Computed values

Task: estimate the DFT-HSE06 result for dicalcium aluminate [Ima2, #46].
Answer: ΔH_f -3.13 eV/atom
Experimentally, Ca2Al2O5 (phase not stated) has a formation enthalpy of -3.41 eV/atom (298 K).

Task: estimate the DFT-r2SCAN result for Ti4MoC5 [R-3m].
Answer: ΔH_f -0.80 eV/atom

Task: estimate the DFT-r2SCAN result for AgInZr [P-6m2, #187].
Answer: ΔH_f -0.25 eV/atom

Q: What does DFT-r2SCAN give for As6Ir7Mg4 [Im-3m, #229]?
A: The ΔH_f is -0.51 eV/atom.

Q: What does DFT-r2SCAN give for BaGa3Sn [I4mm, #107]?
A: The ΔH_f is -0.47 eV/atom.

Task: estimate the DFT-r2SCAN result for Ag3P7Sn [P2_1/m, #11].
Answer: ΔH_f -0.09 eV/atom

Task: estimate the DFT-r2SCAN result for CaNd3Pt8 [R3m, #160].
Answer: ΔH_f -1.13 eV/atom

Q: What does DFT-HSE06 give for Cu2GaSe3 [Cc, #9]?
A: The ΔH_f is -0.45 eV/atom.

Task: estimate the DFT-r2SCAN result for CN2Zr6 [P4_2/mnm, #136].
Answer: ΔH_f -1.16 eV/atom

Task: estimate the DFT-r2SCAN result for Au5MgNa [I-4m2, #119].
Answer: ΔH_f -0.35 eV/atom

Task: estimate the DFT-PBEsol result for Hf4NbN5 [I4/m].
Answer: ΔH_f -1.75 eV/atom

Q: What does r2SCAN+rVV10 give for ordered BiTe0.5S2.5 [Pbam, #55]?
A: The ΔH_f is -0.19 eV/atom.

Task: estimate the DFT-r2SCAN result for YMgFe4 [F-43m].
Answer: ΔH_f 0.07 eV/atom

Task: estimate the DFT-r2SCAN result for NaCl-type lutetium bismuthide.
Answer: ΔH_f -0.91 eV/atom

Q: What does r2SCAN+rVV10 give for EuY2O4 [Fd-3m]?
A: The ΔH_f is -3.65 eV/atom.

Q: What does r2SCANh give for MnO16Sn5Sr4 [C2/m, #12]?
A: The ΔH_f is -2.21 eV/atom.

Task: estimate the DFT-r2SCAN result for AgInS4Zn2 [I-42m, #121].
Answer: ΔH_f -0.76 eV/atom

Q: What does r2SCANh give for Cd7SnSi8As4P12 [P1]?
A: The ΔH_f is -0.21 eV/atom.

Q: What does r2SCAN+rVV10 give for Cu8Ge3 [R-3c, #167]?
A: The ΔH_f is 0.05 eV/atom.

Task: estimate the DFT-r2SCAN result for Cl4Cs2Sr [I4/mmm, #139].
Answer: ΔH_f -2.51 eV/atom

Q: What does r2SCAN+rVV10 give for IrPd8Se15 [P1, #1]?
A: The ΔH_f is -0.22 eV/atom.

Q: What does DFT-PBEsol give for B2Be2Nb3 [Immm, #71]?
A: The ΔH_f is -0.59 eV/atom.

Q: What does HSEsol give for La8O48PSb7Ti8 [P312, #149]?
A: The ΔH_f is -2.81 eV/atom.

Q: What does DFT-r2SCAN give for GaMn7N2 [P4/mmm, #123]?
A: The ΔH_f is -0.36 eV/atom.

Q: What does DFT-r2SCAN give for Be2IrTi [Fm-3m, #225]?
A: The ΔH_f is -0.60 eV/atom.

Task: estimate the DFT-r2SCAN result for LaRh2Zn4 [I4/mmm, #139].
Answer: ΔH_f -0.43 eV/atom

Q: What does DFT-PBEsol give for W7Mo [Im-3m]?
A: The ΔH_f is 0.01 eV/atom.

Q: What does r2SCAN+rVV10 give for ordered Hf0.5Zr0.5 [P-6m2, #187]?
A: The ΔH_f is 0.01 eV/atom.

Q: What does HSEsol give for GaPb11Sn4Te16 [Cm, #8]?
A: The ΔH_f is -0.37 eV/atom.

Task: estimate the DFT-r2SCAN result for Zn2SnSiP4 [I-4].
Answer: ΔH_f -0.33 eV/atom

Task: estimate the DFT-r2SCAN result for antiperovskite Ca3BiN [Pm-3m].
Answer: ΔH_f -1.22 eV/atom

Q: What does r2SCAN+rVV10 give for Cu2HgS2Se2Sn [C2, #5]?
A: The ΔH_f is -0.35 eV/atom.